Calculated properties

r²SCAN run on MgHf2C (R-3m) finished: product of resistivity and electron mean free path along the least favourable axis = 30.5 ×10⁻¹⁶ Ω m²
r²SCAN run on ordered ScHf₀.₅Zr₀.₅ (No. 25) finished: product of resistivity and electron mean free path along the least favourable axis = 18.6 ×10⁻¹⁶ Ω m²
r²SCAN+rVV10 run on PdAlTe2 (R3m) finished: product of resistivity and electron mean free path along the least favourable axis = 51.4 ×10⁻¹⁶ Ω m²
r²SCAN+rVV10 run on La₄SiPSe₂ (No. 10) finished: product of resistivity and electron mean free path along the least favourable axis = 31.5 ×10⁻¹⁶ Ω m²
r²SCAN run on Ca2Ag12Al5 (R-3m) finished: product of resistivity and electron mean free path along the least favourable axis = 23.4 ×10⁻¹⁶ Ω m²
r²SCAN run on Ru₂IrGa₃ (No. 123) finished: product of resistivity and electron mean free path along the least favourable axis = 11.3 ×10⁻¹⁶ Ω m²
r²SCAN+rVV10 run on SrAuVTe3 (P21/m) finished: product of resistivity and electron mean free path along the least favourable axis = 103 ×10⁻¹⁶ Ω m², current spin polarisation P = 58 %
r²SCAN run on V2Mo2Al (C2/m) finished: product of resistivity and electron mean free path along the least favourable axis = 25.3 ×10⁻¹⁶ Ω m²
r²SCAN run on Zr10Si3Sb3 (P-62m) finished: product of resistivity and electron mean free path along the least favourable axis = 50.3 ×10⁻¹⁶ Ω m²
r²SCAN run on Sc4IrGe8 (Pmm2) finished: product of resistivity and electron mean free path along the least favourable axis = 58.0 ×10⁻¹⁶ Ω m²
r²SCAN run on Sr₂NiSn₆ (No. 164) finished: product of resistivity and electron mean free path along the least favourable axis = 23.4 ×10⁻¹⁶ Ω m²
r²SCAN+rVV10 run on Ag₅Cl₈ (No. 12) finished: product of resistivity and electron mean free path along the least favourable axis = 516 ×10⁻¹⁶ Ω m², current spin polarisation P = -19 %
r²SCAN+rVV10 run on Ba₄Pt₂Bi₅ (No. 10) finished: product of resistivity and electron mean free path along the least favourable axis = 56.6 ×10⁻¹⁶ Ω m²
r²SCAN run on Mg₂Ir₅PtB₂ (No. 127) finished: product of resistivity and electron mean free path along the least favourable axis = 27.5 ×10⁻¹⁶ Ω m²
r²SCAN run on Ba₆RhAg (No. 148) finished: product of resistivity and electron mean free path along the least favourable axis = 57.5 ×10⁻¹⁶ Ω m², current spin polarisation P = 5 %
r²SCAN run on LaCu₂Ag (No. 63) finished: product of resistivity and electron mean free path along the least favourable axis = 22.4 ×10⁻¹⁶ Ω m²
r²SCAN run on YIrZn11 (C2/m) finished: product of resistivity and electron mean free path along the least favourable axis = 20.6 ×10⁻¹⁶ Ω m²
r²SCAN run on Ni₁₄CuIn (No. 38) finished: product of resistivity and electron mean free path along the least favourable axis = 9.51 ×10⁻¹⁶ Ω m², current spin polarisation P = 61 %
r²SCAN run on Ti₂AlB₆ (No. 191) finished: product of resistivity and electron mean free path along the least favourable axis = 20.4 ×10⁻¹⁶ Ω m²
r²SCAN run on Fe2Ni8Rh (C2/m) finished: product of resistivity and electron mean free path along the least favourable axis = 12.9 ×10⁻¹⁶ Ω m², current spin polarisation P = 72 %
r²SCAN run on Sc₄Ni₅Al (No. 123) finished: product of resistivity and electron mean free path along the least favourable axis = 17.1 ×10⁻¹⁶ Ω m²
r²SCAN run on Y₄Sc (No. 139) finished: product of resistivity and electron mean free path along the least favourable axis = 104 ×10⁻¹⁶ Ω m², current spin polarisation P = 14 %
r²SCAN run on HfPd₂ (No. 139) finished: product of resistivity and electron mean free path along the least favourable axis = 15.2 ×10⁻¹⁶ Ω m²
r²SCAN run on NbCrGe (No. 62) finished: product of resistivity and electron mean free path along the least favourable axis = 62.4 ×10⁻¹⁶ Ω m²
r²SCAN run on Li3Pd4Ga2 (P-3m1) finished: product of resistivity and electron mean free path along the least favourable axis = 14.7 ×10⁻¹⁶ Ω m²
r²SCAN run on ordered Ta₀.₅Nb₀.₅Au (No. 35) finished: product of resistivity and electron mean free path along the least favourable axis = 13.7 ×10⁻¹⁶ Ω m²
r²SCAN run on Mg₁₂Zn₆Ga (No. 148) finished: product of resistivity and electron mean free path along the least favourable axis = 13.8 ×10⁻¹⁶ Ω m²
r²SCAN run on Ca2Cu5Ga4 (Fmmm) finished: product of resistivity and electron mean free path along the least favourable axis = 18.5 ×10⁻¹⁶ Ω m²
r²SCAN run on Rh3PtSi2 (Pmc21) finished: product of resistivity and electron mean free path along the least favourable axis = 22.1 ×10⁻¹⁶ Ω m²
r²SCAN run on Ba₆RhAu₂ (No. 14) finished: product of resistivity and electron mean free path along the least favourable axis = 66.4 ×10⁻¹⁶ Ω m²
r²SCAN+rVV10 run on HfZrBiSb (No. 187) finished: product of resistivity and electron mean free path along the least favourable axis = 55.1 ×10⁻¹⁶ Ω m²
r²SCAN run on Ni₃SiB (No. 12) finished: product of resistivity and electron mean free path along the least favourable axis = 31.2 ×10⁻¹⁶ Ω m²